First-principles data

Hf$_2$FeAl (P4/mmm) | r2SCAN meta-GGA | colour CIELAB (L*) 78 | colour CIELAB (a*) 2 | colour CIELAB (b*) -2 | colour CIELAB (C*) 3
RuPtGa$_2$ (P4/mmm) | r2SCAN meta-GGA | electrons per atom (filled shells, Ga 4p) 2.1 | band centre from the Fermi level (filled shells, Ga 4p) -5.14 eV
AgCuHgF6 (No. 102) | r2SCAN meta-GGA | sizes of spin moments (with spin-orbit coupling, Ag) 0.27 μB | sizes of spin moments (with spin-orbit coupling, Cu) 1.05 μB | net spin moment (with spin-orbit coupling) 1.99 μB per formula unit
Cr4O3F9 (P1) | r²SCAN+U | effective density of valence states at 300 K 5.2e+20 per cm³ | distance to the next valence band of its spin 0.06 eV | distance to the valence top of the other spin 1.86 eV
RuOF$_2$ (P2$_1$/c) | r2SCAN meta-GGA | quadrupole coupling size (O) 4.00 MHz | highest NQR line (O) 1.14 MHz
Co$_2$Fe$_3$W(PO$_4$)$_6$ (R3) | r²SCAN+U | energy above hull 25 meV/atom | density 3.93 g/cm³
ZnGa$_4$ (P4/mmm) | r2SCAN meta-GGA | width of hyperbolic range 0.00 eV | mean interband ε2 from 800 to 2500 nm 65
Ti4NbNi5Sn5 (R3m) | r2SCAN meta-GGA | electrons per atom (filled shells, Ti 3d) 2.9 | band centre from the Fermi level (filled shells, Ti 3d) -2.34 eV | electrons per atom (filled shells, Nb 4d) 4.3 | band centre from the Fermi level (filled shells, Nb 4d) -3.07 eV | electrons per atom (filled shells, Ni 3d) 8.8 | band centre from the Fermi level (filled shells, Ni 3d) -3.00 eV
ScV$_4$Al$_8$ (I4/mmm) | r2SCAN meta-GGA | plasma frequency 2.10 eV | rms Fermi velocity 3.30 ×10⁵ m/s | resistivity times mean free path 42.3 ×10⁻¹⁶ Ω m² | lowest plasma frequency 1.21 eV | highest plasma frequency 2.43 eV | resistivity times mean free path along best axis 32.9 ×10⁻¹⁶ Ω m²
Zr$_3$RhGa$_5$ (P$\bar{6}$2m) | r2SCAN meta-GGA | bulk modulus 137 GPa
Rb2Cu2ThS4 (C2/m) | r2SCAN meta-GGA | nearest neighbours (Cu–S) 2.35 Å | nearest neighbours (Th–S) 2.78 Å | nearest neighbours (Rb–S) 3.31 Å
Ag$_2$Cr$_2$SiS$_6$ (C2/m) | r2SCAN meta-GGA | shear modulus 18.7 GPa | Young's modulus 49.5 GPa | Poisson ratio 0.32 | density 4.09 g/cm³ | hydrostatic bulk modulus 27.5 GPa | universal anisotropy index 54
Ca$_4$Pd$_3$Zn (I4/mcm) | r2SCAN meta-GGA | resistivity times mean free path along worst axis 27.8 ×10⁻¹⁶ Ω m²
SrSnS$_2$ (Pmn2$_1$) | r²SCAN+rVV10 | mean Bader charge (Sr) 1.52 e | mean Bader charge (Sn) 1.02 e | mean Bader charge (S) -1.27 e
Ba$_2$Zn$_5$Ga$_3$ (P$\bar{4}$m2) | r2SCAN meta-GGA | nearest neighbours (Zn–Zn) 2.59 Å | nearest neighbours (Ga–Ga) 2.67 Å | nearest neighbours (Zn–Ga) 2.67 Å | nearest neighbours (Ba–Ga) 3.43 Å
Ca$_2$Cu$_2$Sn$_3$ (Cmcm) | r2SCAN meta-GGA | states at the Fermi level 0.35 per eV per atom
BaReO$_4$F (C2/m) | r2SCAN meta-GGA | electrons per atom (filled shells, Ba 5p) 5.9 | band centre from the valence band top (filled shells, Ba 5p) -9.27 eV | electrons per atom (filled shells, Re 5d) 3.8 | band centre from the valence band top (filled shells, Re 5d) -3.97 eV | electrons per atom (filled shells, O 2p) 4.8 | band centre from the valence band top (filled shells, O 2p) -1.78 eV
HfNi2ZnAl4 (I4/mmm) | r2SCAN meta-GGA | plasma frequency 4.63 eV | rms Fermi velocity 5.59 ×10⁵ m/s | resistivity times mean free path 13.2 ×10⁻¹⁶ Ω m² | lowest plasma frequency 3.69 eV | highest plasma frequency 5.04 eV | resistivity times mean free path along best axis 10.9 ×10⁻¹⁶ Ω m²
K$_3$La$_2$CeTe$_6$ (C2/m) | r²SCAN+rVV10 | electron mass (along a) 12 m_e | electron mass (along b) 13 m_e
LiEuO$_2$ (Pnma) | r2SCAN meta-GGA | mean Bader charge (Li) 0.88 e | mean Bader charge (Eu) 2.02 e | mean Bader charge (O) -1.45 e
MnFeNi$_4$ (C2/m) | r2SCAN meta-GGA | elastic constant (C46) -3.2 GPa
La$_8$SnBi$_3$Te$_4$ (R$\bar{3}$m) | r²SCAN+rVV10 | plasma frequency 3.49 eV | rms Fermi velocity 6.50 ×10⁵ m/s | resistivity times mean free path 26.7 ×10⁻¹⁶ Ω m² | lowest plasma frequency 3.46 eV | highest plasma frequency 3.55 eV | resistivity times mean free path along best axis 26.2 ×10⁻¹⁶ Ω m²
Y$_3$PdAu$_2$In$_3$ (P$\bar{6}$2m) | r2SCAN meta-GGA | mean interband ε2 from 800 to 2500 nm 25
Y4IrTe2S (P2/m), 193Ir Mössbauer spectrum | r²SCAN+rVV10 | isomer shift against Ir metal (Ir) 3.28 mm/s